DFT results

| Compound | Space group | Theory | Remark | Result |
|---|---|---|---|---|
| CoSiF6·6H2O | P-1 | HSE | - | computed lowest direct bandgap 5.12 eV |
| orthorhombic V₂Mn₂MgO₈ | Amm2 | r2SCAN+U | - | bulk modulus B 102 GPa |
| orthorhombic RhNbTa₆ | Amm2 | r²SCAN | - | C44 74.8 GPa; C55 82.6 GPa; C66 84.6 GPa |
| tetragonal ZnPd₇Ba₂P₃ | I4̄m2 | r²SCAN | - | mean net atomic charge of Ba from Bader analysis 1.29 e; mean net atomic charge of Pd from Bader analysis -0.23 e; mean net atomic charge of Zn from Bader analysis 0.52 e; mean net atomic charge of P from Bader analysis -0.48 e |
| orthorhombic Zn₆Cu₅Ti | Immm | r²SCAN | - | principal component of the electric field gradient at the titanium site -1.11 ×10²¹ V/m²; η_Q(Ti) 0.18; magnitude of e²qQ/h at the Ti site 6.64 MHz; maximum titanium nuclear quadrupole resonance (NQR) frequency 1.42 MHz |
| orthorhombic IrSr₂Si₃ | Fmmm | r²SCAN | - | average Bader volume per Sr atom 19.1 Å3; average Bader volume per Ir atom 32.1 Å3; average Bader volume per Si atom 23.0 Å3 |
| tetragonal AlPdAu₂ | P4/mmm | r²SCAN | - | N(E_F) 0.47 per eV per atom |
| Li3NdSb2 | P-3m1 | HSE | 4f levels left out | computed band gap 0.07 eV |
| orthorhombic TaFrB₂O₆ | Pmn2₁ | r²SCAN | - | bulk modulus B 106 GPa |
| monoclinic PaTbSe₄ | C2/m | r2SCAN+rVV10 | - | hole density-of-states effective mass 0.75 m_e; VB effective density of states at 300 K 1.6e+19 per cm³; splitting of the top two valence bands 0.70 eV |
| Ca2AuZn | P21/m | r²SCAN | - | bulk modulus B 43 GPa |
| K2SrZrSe4 | P2/m | r2SCAN+rVV10 | - | effective mass of electrons 0.68 m_e |
| triclinic PuTlH₂Cl₈ | P1̄ | r2SCAN+rVV10 | - | effective mass of holes in a direction inclined at 11° to [011̄] 0.65 m_e; hole effective mass at 12° from the normal to the bc plane 2.0 m_e |
| cubic ZnRhCoZr | F4̄3m | r²SCAN | - | log-log slope of magnetic moment versus volume 3.37; inverse volume compressibility 155 GPa |
| cubic AlTi₃O | Pm3̄m | r²SCAN | - | net magnetization 0.24 T; spin polarisation P(E_F) 31 % |
| orthorhombic PdCuF₄ | Pnc2 | r2SCAN+U | - | principal component of the electric field gradient at the copper site 30.6 ×10²¹ V/m²; η_Q(Cu) 0.12; magnitude of e²qQ/h at the Cu site 163 MHz; maximum copper nuclear quadrupole resonance (NQR) frequency 81.7 MHz |